When the reaction Si-O + CH3OH → Si-OCH3 + H-O of one molecule with one Si-O bond in amorphous Si42C10O64 cell representing H-free SiOC with 9 at.% C (transition state for attack on a representative 1.63 Å Si–O bond, attacked Si coordinated by 4 O, leaving O by 2 Si at 134° to that bond) is calculated with r²SCAN+rVV10 (remark: the glass is a bond-switching model), the q_Bader(attacked Si) is 3.25 e, the q_Bader(leaving O) is -1.53 e, the Bader charge of the molecule-derived O is -1.31 e and the Bader effective charge of the H atom that undergoes transfer is 0.64 e.
When the reaction Si-H + H2S → Si-SH + H2 of one molecule with one Si-H bond in hydrogenated a-SiC containing 42 atom % H (Si40C44H60 supercell) (at one 1.48 Å bond picked as typical, with the attacked Si bonded to 1 H, 1 C and 2 Si, and the leaving H to 1 Si, in the product) is calculated with r²SCAN+rVV10 (remark: the glass is a bond-switching model), the q_Bader(attacked Si) is 0.97 e and the Bader charge of the molecule-derived S is -0.67 e.
We ran r²SCAN+rVV10 on the reaction Si-Si + H2 → Si-H + H-Si of one molecule with one Si-Si bond in hydrogenated silicon-rich silicon nitride (SRN, a-SiN:H, H atomic fraction 13%) represented by Si52N56H16 (at one 2.26 Å bond picked for a low transition state, with the attacked Si bonded to 3 N and 1 Si, and the leaving Si to 3 N and 1 Si at angles of 96°, 109° and 122° to the bond, in the product) (remark: the glass is a bond-switching model) and found that its q_Bader(attacked Si) is 2.95 e, its q_Bader(leaving Si) is 3.03 e, its partial charge (Bader) on the attacking H of the molecule is -0.65 e and its Bader effective charge of the H atom that undergoes transfer is -0.72 e.
We ran r²SCAN+rVV10 on the reaction Si-O + CH3OH → Si-OCH3 + H-O of one molecule with one Si-O bond in HfSiO4 glass (at one 1.62 Å bond picked for a low transition state, with the attacked Si bonded to 4 O, and the leaving O to 1 Si and 2 Hf at angles of 93° and 171° to the bond, before the molecule comes) (remark: a learned potential made the glass) and found that its q_Bader(attacked Si) is 3.24 e and its q_Bader(leaving O) is -1.50 e.
We ran r²SCAN+rVV10 on the reaction Si-O + H2 → Si-H + H-O of one molecule with one Si-O bond in densified vitreous SiO2 (in the product, at one 1.65 Å Si–O bond picked for a low product, with the attacked Si bonded to 4 O, and the leaving O to 2 Si at 124° to the bond) (remark: the glass is a bond-switching model) and found that its q_Bader(attacked Si) is 3.12 e, its q_Bader(leaving O) is -1.47 e, its partial charge (Bader) on the attacking H of the molecule is -0.66 e and its Bader effective charge of the H atom that undergoes transfer is 0.66 e.